Calculated properties

HSE06 on r2SCAN geometries run on low-density amorphous structure of InGaZnO₄ at 4.75 grams per cubic centimetre, Ga atom (bonded to 4 O; 3.92 Å from the defect) at an O vacancy (charge 0; the missing O was bonded to 1 Ga and 2 Zn; nearest metals Ga at 1.5 Å, Zn at 1.7 Å, Zn at 2.8 Å, In at 3.1 Å and Ga at 3.6 Å) (remark: such values missed their lab check; a learned potential made the glass) finished: ⁷¹Ga quadrupolar coupling constant C_Q = 33.3 MHz